Computed values

We ran rev-vdW-DF2 on C2H4(ads) on Mo(111) (remark: this method missed its lab check on binding energies) and found that its G_ads (harmonic), 10 Pa, 200 °C is -0.39 eV, its G_ads (harmonic), 10 Pa, 300 °C is -0.14 eV and its G_ads (harmonic), 10 Pa, 400 °C is 0.11 eV.